DFT results

MoO2Cl2 adsorbed on CH3-precovered Mo(321) with 7.2 CH3 per nm², 1.11 nm² surface supercell / rev-vdW-DF2 (remark: the layer rearranges into a higher form than its reference, and a lower one may exist; the search may have missed a lower arrangement of the layer) / shortest bond between an Mo atom of the adsorbate and an Mo atom of the surface 2.58 Å / shortest adsorbate-to-substrate Cl–Mo bond distance 2.55 Å / shortest adsorbate-to-substrate O–Mo bond distance 1.99 Å / molybdenum–chlorine bond length in the adsorbate 2.42 Å / longest intra-adsorbate Mo-O bond length 2.06 Å